With DD-r2SCAN, we obtain for Al-site Si next to O-site C (SiAl–CO) in sapphire (aluminum(III) oxide) (most stable configuration of each charge state) (remark: not checked against measurements) a relaxation volume (charge 0) of 2.7 Å³.
Calculations on Mg-site Li next to Mg-site Al (LiMg–AlMg) in magnesium monoxide (most stable configuration of each charge state) with DFT-HSE06 (remark: not checked against measurements) yield a relaxation volume (charge +1, Fermi level at the valence band top) of -3.5 Å³ and a relaxation volume (charge +1, Fermi level at the conduction band bottom) of 6.8 Å³.
Calculations on interstitial S (S_i) in vanadium disilicide (space group P6_222, no. 180) (S at its preferred site, with 4 Si and 4 V in its coordination shell) with DFT-r2SCAN (remark: rough, from a coarse k-mesh) yield a relaxation volume of 18.2 Å³.
With DFT-HSE06, we obtain for interstitial Ta in monoclinic HfO2 (space group P21/c) (in its lowest form at each charge) (remark: not checked against measurements) a relaxation volume (charge 0) of 12.8 Å³.
With DD-r2SCAN, we obtain for a substitutional Se atom next to a substitutional N atom (SeSi–NSi) in elemental silicon (most stable configuration of each charge state) a relaxation volume (charge 0) of -17.8 Å³, a slope of the formation energy with tensile biaxial strain in the (001) plane (charge 0) of 139 meV/%, a slope of the formation energy with tensile strain under uniaxial stress along [110] (charge 0, minimum over orientations) of -1 meV/% and a slope of the formation energy with tensile strain under uniaxial stress along [110] (charge 0, maximum over orientations) of 132 meV/%.
Calculations on interstitial O (O_i) in palladium monosilicide (space group Pnma, no. 62) with DFT-r2SCAN (remark: another form may be the real one) yield a relaxation volume (192-site supercell) of 12.8 Å³.
Calculations on Zn-site Na next to Zn-site Ag (NaZn–AgZn) in cubic zinc monosulfide (most stable configuration of each charge state) with DFT-HSE06 (remark: not checked against measurements) yield a relaxation volume (charge -1, Fermi level at the valence band top) of 18.6 Å³, a relaxation volume (charge -1, Fermi level at the conduction band bottom) of 8.5 Å³, a slope of the formation energy with tensile biaxial strain in the (001) plane (charge -1, Fermi level at the valence band top, minimum over orientations) of -87 meV/%, a slope of the formation energy with tensile biaxial strain in the (001) plane (charge -1, Fermi level at the valence band top, maximum over orientations) of -41 meV/%, a slope of the formation energy with tensile strain under uniaxial stress along [110] (charge -1, Fermi level at the valence band top, minimum over orientations) of -52 meV/% and a slope of the formation energy with tensile strain under uniaxial stress along [110] (charge -1, Fermi level at the valence band top, maximum over orientations) of 4 meV/%.
With DFT-r2SCAN, we obtain for interstitial S (S_i) in ruthenia (space group P4_2/mnm, no. 136) (most stable site, S next to 3 O, host Ru displaced off the lattice sites) (remark: run without spin, though r2SCAN would give the crystal moments; rough, from a coarse k-mesh) a relaxation volume of 17.6 Å³.
With DFT-HSE06, we obtain for interstitial Ag (Ag_i) in fluorite calcium difluoride (at the energy minimum of the migration path) (remark: not checked against measurements) a relaxation volume (charge 0) of 26.4 Å³.
With DD-r2SCAN, we obtain for C-site P next to C-site N (PC–NC) in 4H-carborundum (most stable configuration of each charge state) (remark: not checked against measurements) a relaxation volume (charge 0) of 10.6 Å³, a slope of the formation energy with tensile biaxial strain in the (001) plane (charge 0) of -313 meV/%, a slope of the formation energy with tensile strain under uniaxial stress along [100] (charge 0, minimum over orientations) of -140 meV/% and a slope of the formation energy with tensile strain under uniaxial stress along [100] (charge 0, maximum over orientations) of -93 meV/%.
Calculations on Sb on Ge's site next to interstitial H in diamond-cubic Ge (space group Fd-3m) (in its lowest form at each charge) with DFT-r2SCAN yield a relaxation volume (charge 0) of 15.8 Å³, a slope of the formation energy with tensile biaxial strain in the (001) plane (charge 0) of -92 meV/%, a slope of the formation energy with tensile strain under uniaxial stress along [110] (charge 0, minimum over orientations) of -56 meV/% and a slope of the formation energy with tensile strain under uniaxial stress along [110] (charge 0, maximum over orientations) of -35 meV/%.
Calculations on the Hf vacancy next to Si-site P (VHf–PSi) in hafnon (hafnium(IV) silicate) (most stable configuration of each charge state) with DFT-r2SCAN (remark: not checked against measurements) yield a relaxation volume (charge -1, Fermi level at the valence band top) of 3.3 Å³, a relaxation volume (charge -1, Fermi level at the conduction band bottom) of -0.7 Å³, a slope of the formation energy with tensile biaxial strain in the (001) plane (charge -1, Fermi level at the valence band top) of -52 meV/%, a slope of the formation energy with tensile strain under uniaxial stress along [100] (charge -1, Fermi level at the valence band top, minimum over orientations) of -87 meV/% and a slope of the formation energy with tensile strain under uniaxial stress along [100] (charge -1, Fermi level at the valence band top, maximum over orientations) of 37 meV/%.
With DFT-r2SCAN, we obtain for F trapped at a vacancy of B in ZrB2 (space group P6/mmm) (F next to 3 Zr and 4 B) (remark: rough, from a coarse k-mesh) a relaxation volume of 9.3 Å³.
With DFT-r2SCAN, we obtain for Ta on Zr's site next to a vacancy of O in monoclinic ZrO2 (space group P21/c) (in its lowest form at each charge) (remark: not checked against measurements) a relaxation volume (charge +1, Fermi level at the valence band top) of -5.9 Å³, a relaxation volume (charge +1, Fermi level at the conduction band bottom) of -5.8 Å³, a slope of the formation energy with tensile biaxial strain in the (001) plane (charge +1, Fermi level at the valence band top) of 87 meV/% and a slope of the formation energy with tensile strain under uniaxial stress along [100] (charge +1, Fermi level at the valence band top) of 54 meV/%.
Calculations on N on O's site next to Sb on Sn's site in rutile SnO2 (space group P42/mnm) (in its lowest form at each charge) with DFT-HSE06 (remark: not checked against measurements) yield a relaxation volume (charge +1, Fermi level at the valence band top) of -0.1 Å³ and a relaxation volume (charge +1, Fermi level at the conduction band bottom) of 8.7 Å³.
Calculations on Te on As's site next to a vacancy of Al in zinc-blende AlAs (space group F-43m) (in its lowest form at each charge) with DFT-HSE06 (remark: not checked against measurements) yield a relaxation volume (charge -1, Fermi level at the valence band top) of -0.9 Å³, a relaxation volume (charge -1, Fermi level at the conduction band bottom) of 2.5 Å³, a slope of the formation energy with tensile biaxial strain in the (001) plane (charge -1, Fermi level at the valence band top, minimum over orientations) of -4 meV/%, a slope of the formation energy with tensile biaxial strain in the (001) plane (charge -1, Fermi level at the valence band top, maximum over orientations) of 9 meV/%, a slope of the formation energy with tensile strain under uniaxial stress along [110] (charge -1, Fermi level at the valence band top, minimum over orientations) of -23 meV/% and a slope of the formation energy with tensile strain under uniaxial stress along [110] (charge -1, Fermi level at the valence band top, maximum over orientations) of 18 meV/%.
Calculations on Ni on Ti's site next to a vacancy of Ti in alpha-Ti (space group P63/mmc) (in the lowest form on its migration path) with RPBE (remark: a rival form or path lies close; the same calculation in PBEsol missed its lab check) yield a relaxation volume of -15.1 Å³.
Calculations on Al-site Zr next to Al-site Si (ZrAl–SiAl) in aluminium nitride (most stable configuration of each charge state) with DFT-HSE06 (remark: the pair may not be bound; not checked against measurements) yield a relaxation volume (charge +2, Fermi level at the valence band top) of 5.3 Å³, a relaxation volume (charge +2, Fermi level at the conduction band bottom) of 19.3 Å³, a slope of the formation energy with tensile biaxial strain in the (001) plane (charge +2, Fermi level at the valence band top) of 29 meV/%, a slope of the formation energy with tensile strain under uniaxial stress along [100] (charge +2, Fermi level at the valence band top, minimum over orientations) of -7 meV/% and a slope of the formation energy with tensile strain under uniaxial stress along [100] (charge +2, Fermi level at the valence band top, maximum over orientations) of 20 meV/%.
With DFT-r2SCAN, we obtain for the rearranged defect that replaces one Cu with Cl in Cu2Al3 (space group P-3m1) a relaxation volume (180-site supercell) of 15.0 Å³ and a distance from the defect atom to the nearest Al atom of 2.23 Å.
Calculations on Zn-site Ni (NiZn) in zinc telluride (most stable configuration of each charge state) with DD-r2SCAN (remark: not checked against measurements) yield a relaxation volume (charge -1, Fermi level at the valence band top) of -8.5 Å³, a relaxation volume (charge -1, Fermi level at the conduction band bottom) of -25.4 Å³, a slope of the formation energy with tensile biaxial strain in the (001) plane (charge -1, Fermi level at the valence band top) of 25 meV/%, a slope of the formation energy with tensile strain under uniaxial stress along [110] (charge -1, Fermi level at the valence band top, minimum over orientations) of 6 meV/% and a slope of the formation energy with tensile strain under uniaxial stress along [110] (charge -1, Fermi level at the valence band top, maximum over orientations) of 18 meV/%.
Calculations on O-site N next to Zr-site La (NO–LaZr) in hafnium zirconate (space group Pc, no. 7) (atomically ordered alloy, global-minimum geometry for each charge state q) with DFT-r2SCAN (remark: not checked against measurements) yield a relaxation volume (charge +1, Fermi level at the valence band top) of 17.3 Å³ and a relaxation volume (charge +1, Fermi level at the conduction band bottom) of 19.3 Å³.
With DFT-r2SCAN, we obtain for He migration by the interstitial mechanism in RhSi (space group Pnma) (on the way He takes a site of Si and pushes that atom out, at the highest saddle for diffusion in three dimensions, He next to 4 Rh and 3 Si, host Si displaced off the lattice sites) (remark: rough, from a coarse k-mesh) a relaxation volume of 10.0 Å³.
With DFT-r2SCAN, we obtain for interstitial Ge (Ge_i) in gallium monophosphide (at the energy minimum of the migration path) (remark: a rival form or path lies close; not checked against measurements) a relaxation volume (charge 0) of 26.6 Å³.
Calculations on interstitial C (C_i) in rhombohedral lanthanum aluminium oxide (at the energy minimum of the migration path) with DFT-PBEsol (remark: rough, as the host's stress is far from linear; a rival form or path lies close; not checked against measurements) yield a relaxation volume (charge -2, Fermi level at the valence band top) of 18.2 Å³ and a relaxation volume (charge -2, Fermi level at the conduction band bottom) of 20.6 Å³.
Calculations on the In vacancy next to P-site Se (VIn–SeP) in indium monophosphide (most stable configuration of each charge state) with DFT-r2SCAN yield a relaxation volume (charge -1, Fermi level at the valence band top) of -12.1 Å³, a relaxation volume (charge -1, Fermi level at the conduction band bottom) of -25.8 Å³, a slope of the formation energy with tensile biaxial strain in the (001) plane (charge -1, Fermi level at the valence band top, minimum over orientations) of 33 meV/%, a slope of the formation energy with tensile biaxial strain in the (001) plane (charge -1, Fermi level at the valence band top, maximum over orientations) of 54 meV/%, a slope of the formation energy with tensile strain under uniaxial stress along [110] (charge -1, Fermi level at the valence band top, minimum over orientations) of 7 meV/% and a slope of the formation energy with tensile strain under uniaxial stress along [110] (charge -1, Fermi level at the valence band top, maximum over orientations) of 43 meV/%.
With DFT-r2SCAN, we obtain for Tc on the Ga site in gallium arsenide (lowest-energy structure taken separately for each charge) a relaxation volume (charge 0) of -1.6 Å³, a slope of the formation energy with tensile biaxial strain in the (001) plane (charge 0) of 8 meV/% and a slope of the formation energy with tensile strain under uniaxial stress along [110] (charge 0) of 4 meV/%.
Calculations on the Sn–vacancy pair (VC–SnC) in diamond (carbon) (most stable configuration of each charge state) with DD-r2SCAN yield a relaxation volume (charge -1, Fermi level at the valence band top) of 10.8 Å³, a relaxation volume (charge -1, Fermi level at the conduction band bottom) of 9.9 Å³, a slope of the formation energy with tensile biaxial strain in the (001) plane (charge -1, Fermi level at the valence band top, minimum over orientations) of -593 meV/%, a slope of the formation energy with tensile biaxial strain in the (001) plane (charge -1, Fermi level at the valence band top, maximum over orientations) of -549 meV/%, a slope of the formation energy with tensile strain under uniaxial stress along [110] (charge -1, Fermi level at the valence band top, minimum over orientations) of -468 meV/% and a slope of the formation energy with tensile strain under uniaxial stress along [110] (charge -1, Fermi level at the valence band top, maximum over orientations) of -119 meV/%.
With DD-r2SCAN, we obtain for Ca on Ga's site next to Zr on Ga's site in β-Ga2O3 (space group C2/m) (in its lowest form at each charge) (remark: not checked against measurements) a relaxation volume (charge 0) of 21.0 Å³, a slope of the formation energy with tensile biaxial strain in the (001) plane (charge 0) of -375 meV/% and a slope of the formation energy with tensile strain under uniaxial stress along [100] (charge 0) of -81 meV/%.
Calculations on interstitial Sn in cubic BAs (space group F-43m) (in the lowest form on its migration path) with DFT-HSE06 (remark: not checked against measurements) yield a relaxation volume (charge 0) of 38.6 Å³.
Calculations on P hopping between interstitial positions in Ru2Al3 (space group I4/mmm, no. 139) (2D migration within the (001) plane, highest saddle point, P with 3 Al + 2 Ru neighbours, host Al relaxed off-site) with DFT-r2SCAN (remark: rough, from a coarse k-mesh) yield a relaxation volume of 21.0 Å³.
With DFT-r2SCAN, we obtain for the O vacancy next to Si-site Zr (VO–ZrSi) in alpha-quartz silicon(IV) oxide (most stable configuration of each charge state) (remark: not checked against measurements) a relaxation volume (charge -1, Fermi level at the valence band top) of 17.5 Å³ and a relaxation volume (charge -1, Fermi level at the conduction band bottom) of 2.6 Å³.
Calculations on a substitutional Cd atom (CdFe) in bcc elemental iron (space group Im-3m, no. 229) with RPBE (remark: this method missed its lab check) yield a relaxation volume of 11.9 Å³, a slope of the formation energy with tensile biaxial strain in the (110) plane of -145 meV/% and a slope of the formation energy with tensile strain under uniaxial stress along [100] of -39 meV/%.